Simulation summary

## otherwise H-terminated Si(001)-2×1, band of the bend of GeH bonded to Cl and two Si (the lower in wavenumber of 2 such; one mode per cell) at the reacting site before the step Cl* + H* → HCl(g) (with one atom from each of two neighbouring top atoms that aren't dimerised (GeH-Cl and GeH-H); each site atom also has an outer H), slab model with a cell area of 2.4 nm²
PBEsol results
remark: not checked against measurements
out-of-plane IR intensity per cell: 0.0 km/mol

## α-cristobalite SiO2(101) surface with 4.9 single silanol groups per nm², band of the O-H stretch of weakly hydrogen-bonded OH bonded to Hf and Si (one mode per cell) at the reacting site after the step Hf-O-H* + HfCl4 → Hf-O-HfCl3* + HCl (earlier: HfCl4 binds at O-H and loses Cl as HCl, then H2O replaces the grafted group's Cl with OH, releasing HCl (three times)), slab model with a cell area of 1.6 nm²
PBEsol results
remark: not checked against measurements; the product may have lower forms
out-of-plane IR intensity per cell: 23 km/mol

## β-Si3N4(0001) with 6.0 NH2 and 6.0 NH per nm², band of the N-H stretch of hydrogen-bonded NH bonded to two Si (one mode per cell) at the reacting site after the step N-HfCl3* + NH3 → N-HfCl2(NH2)* + HCl (earlier: HfCl4 binds at N-H and loses Cl as HCl), 1.5 nm² cell
PBEsol results
remark: not checked against measurements; the product may have lower forms
out-of-plane IR intensity per cell: 53 km/mol